Calculated properties

Within r2SCAN+rVV10//rev-vdW-DF2, the reaction Al(C2H5)(dmap)* → Al(dmap)* + C2H5* on Al-terminated NiAl(100) (dmap: 1-dimethylamino-2-propoxide) (remark: the same calculation in rev-vdW-DF2 missed its lab check; the barrier may be far too high, as the path may not begin at the reactant's lowest pose; no saddle, as the path falls straight to the products) is found to have a barrier along the proposed path, relative to the adsorbed reactant of 0.24 eV.
the reaction Al(C2H5)2I* → Al(C2H5)I* + C2H5* on Al/Cu-terminated θ-CuAl2(101) was studied in rev-vdW-DF2 (remark: this method missed its lab check; a bond is so stretched that an adsorbate may be little more than its pieces; the barrier may be far too high, as the path may not begin at the reactant's lowest pose; no saddle was found on the path), where its barrier along the proposed path, relative to the adsorbed reactant equals 0.47 eV.
MoO₂I₂* → MoO₂I* + I* on Mo(110) already carrying 3.6 × 10¹⁴ C₂H₅/cm² (1.12 nm² cell) was studied in r2SCAN+rVV10//rev-vdW-DF2 (remark: the same calculation in rev-vdW-DF2 missed its lab check on clean surfaces' barriers; the layer rearranges into a higher form than its reference, and a lower one may exist; no saddle, as the path falls straight to the products), where its barrier along the proposed path, relative to the adsorbed reactant equals 0.08 eV and its highest energy on the proposed pathway, relative to the vapor-phase reactant equals -5.61 eV.